DFT results

Calculations on an O atom (neighbours Ga at 1.83 Å (which has 3 O), Ga at 1.85 Å (4 O), Ga at 1.85 Å (4 O); 3.69 Å from the defect) at an O vacancy holding one H (charge 0; as H on metal; the missing O was bonded to 3 Ga; nearest metals Ga at 1.7 Å, Ga at 1.8 Å, Ga at 2.4 Å, Ga at 3.0 Å and Ga at 3.2 Å) in amorphous-phase Ga$_{2}$O$_{3}$ with LAK on r2SCAN geometries (remark: a learned potential made the glass; this form is never the stable one in HSE06) yield a net s spin on the atom (in its PAW sphere) of 0.006 electrons and a net p spin on the atom (in its PAW sphere) of 0.079 electrons. Calculations on an O atom (neighbours Ga at 1.85 Å (which has 4 O), Ga at 1.89 Å (5 O), Zn at 1.97 Å (4 O); H at 2.25 Å; 2.25 Å from the defect) at interstitial H (charge 0; as H on metal; nearest metals Zn at 1.8 Å, Zn at 2.3 Å, Zn at 2.4 Å, Ga at 2.7 Å and Ga at 2.8 Å) in amorphous Ga-Zn oxide (Ga:Zn = 1:2) with LAK on r2SCAN geometries (remark: a learned potential made the glass; the structure isn't a minimum in HSE06; this form is never the stable one in HSE06) yield a net s spin on the atom (in its PAW sphere) of 0.004 electrons and a net p spin on the atom (in its PAW sphere) of 0.079 electrons.